First-principles data

According to r2SCAN+D3(BJ), La3HF2Cl6 (Cm) has a density of 3.910 g/cm^3, a mean distance to the closest neighbouring atom of 2.637 Å, a unit cell dimension a of 7.155 Å, a unit cell dimension b of 12.39 Å, a c-axis lattice parameter of 6.833 Å and a lattice angle β of the conventional cell of 110.4 deg.
According to DFT-r2SCAN, the Al-Zn-In compound Al3ZnIn2 (P4/mmm) has a density of 5.425 g/cm^3, a mean distance to the closest neighbouring atom of 2.883 Å, a unit cell dimension a of 3.022 Å, a c-axis lattice parameter of 12.60 Å and an Al-site bond distance averaged over the first neighbor shell of 3.032 Å.
According to DFT-PBEsol, Th2As2Se (P-3m1) has a density of 8.645 g/cm^3, a mean distance to the closest neighbouring atom of 2.949 Å, a unit cell dimension a of 5.000 Å, a c-axis lattice parameter of 6.146 Å and an avg. NN distance at the As site (4 neighbors) of 2.912 Å.
According to DFT-r2SCAN, Al4In2P3Sb3 (P3m1) has a density of 4.146 g/cm^3, a mean distance to the closest neighbouring atom of 2.486 Å, a unit cell dimension a of 4.223 Å, a c-axis lattice parameter of 20.63 Å and an avg. NN distance at the Al site (4 neighbors) of 2.558 Å.
According to DFT-r2SCAN, the Ag-Pt-Cu-Al compound AgPtCuAl (Pmmm) has a density of 11.35 g/cm^3, a mean distance to the closest neighbouring atom of 2.642 Å, a mean bond length at the Pt site for 12-fold coordination of 2.738 Å and a mean bond length at the Ag site for 12-fold coordination of 2.738 Å.
At the DFT-r2SCAN level, In2Al2N3As (P-4m2) shows a density of 5.415 g/cm^3, a mean distance to the closest neighbouring atom of 2.097 Å, a unit cell dimension a of 3.198 Å, a c-axis lattice parameter of 12.01 Å and an avg. NN distance at the N site (4 neighbors) of 1.990 Å.
At the DFT-r2SCAN level, the rubidium palladium fluoride Rb2PdF6 (Fm-3m) shows a density of 4.209 g/cm^3, a mean distance to the closest neighbouring atom of 2.166 Å, a unit cell dimension a of 8.516 Å and a F-site bond distance averaged over the first neighbor shell of 1.923 Å. Measurements on it find a = 8.57 Å (cubic, X-ray powder diffraction).
At the DFT-PBEsol level, Ti2SO2 (C2) shows a density of 4.244 g/cm^3, a mean distance to the closest neighbouring atom of 2.039 Å, a unit cell dimension a of 5.245 Å, a unit cell dimension b of 9.464 Å, a c-axis lattice parameter of 5.238 Å and a lattice angle β of the conventional cell of 105.9 deg.